Simulation summary

MoWSSe3 (space group P3m1), neutral W vacancy, 24-atom cell; optB88-vdW (remark: doubtful: the moment doesn't fit the electron count, so bands are partly filled on this k-mesh); net spin magnetic moment per cell: 0.569 μB; maximum atom-resolved spin moment: 0.068 μB
Ga4Al3As7 (gallium aluminum arsenide) (space group Cm), neutral aluminum vacancy (site 1 of 3), simulation box of 42 atoms; GGA-PBE (remark: doubtful); net spin magnetic moment per cell: 0.992 μB
H2CdO2 (space group P-3m1), neutral Cd vacancy, under -1.6% of biaxial strain in the (0001) plane (on the ordered crystal's own axes), 45-atom cell; PBE+D3; net spin magnetic moment per cell: 1.95 μB; maximum atom-resolved spin moment: 0.152 μB
iron tribromide (FeBr3) (space group R-3), neutral iron vacancy, simulation box of 32 atoms; rev-vdW-DF2; net spin magnetic moment per cell: 7.999 μB; maximum atom-resolved spin moment: 3.581 μB
ordered Hg0.5Zn0.5S (space group P6_3mc), gold on the mercury site, on 1 of 8 sublattice sites; r2SCAN+D3(BJ) (remark: doubtful: the moment doesn't fit the electron count, so bands are partly filled on this k-mesh); net spin magnetic moment per cell: 0.768 μB; maximum atom-resolved spin moment: 0.170 μB
TiPtSi (titanium platinum silicide) (space group F-43m), neutral titanium on the platinum site, simulation box of 24 atoms; WC (remark: doubtful); net spin magnetic moment per cell: 4 μB
yttrium monoaluminate (YAlO3) (space group R32), titanium on the yttrium site, doped with 25% titanium; LDA; net spin magnetic moment per cell: 1 μB; maximum atom-resolved spin moment: 0.667 μB
SnGeN2 (space group Ima2), Al substituting for Sn, 1 in 8; r²SCAN; net spin magnetic moment per cell: 0.999 μB; maximum atom-resolved spin moment: 0.218 μB
ordered MoSe0.5Te1.5 (space group P3m1), neutral tellurium vacancy (site 1 of 3), simulation box of 24 atoms; r2SCAN+rVV10 (remark: doubtful); net spin magnetic moment per cell: 0.125 μB; maximum atom-resolved spin moment: 0.057 μB
K2PdCl4 (space group P4/mmm), Sr substituting for K, 1 in 8; r²SCAN; net spin magnetic moment per cell: 1 μB; maximum atom-resolved spin moment: 0.166 μB
Sb4S3SeTe2, tin on the antimony site (site 3 of 4) in a sheet, on 1 of 16 sublattice sites; GGA-PBE (remark: doubtful); net spin magnetic moment per cell: 0.906 μB
GeSi2N4 (space group Pm), carbon on the nitrogen site (site 2 of 8), doped with 12.5% carbon; LAK (remark: doubtful); net spin magnetic moment per cell: 0.111 μB; maximum atom-resolved spin moment: 0.050 μB
gallium monosulfide (GaS), tin on the gallium site in a sheet, on 1 of 18 sublattice sites; LDA (remark: doubtful); net spin magnetic moment per cell: 0.500 μB; maximum atom-resolved spin moment: 0.117 μB
Ge5Si7 (space group Cm), neutral silicon vacancy (site 2 of 7), simulation box of 36 atoms; HSE (remark: doubtful); net spin magnetic moment per cell: 0.500 μB; maximum atom-resolved spin moment: 0.134 μB
Zr2N2S (space group P63/mmc), Sb substituting for S, 1 in 8; r²SCAN (remark: doubtful); net spin magnetic moment per cell: 0.444 μB; maximum atom-resolved spin moment: 0.126 μB
ScAlSe3 (space group P3m1), Sn substituting for Al, 1 in 7; LAK; net spin magnetic moment per cell: 1 μB; maximum atom-resolved spin moment: 0.180 μB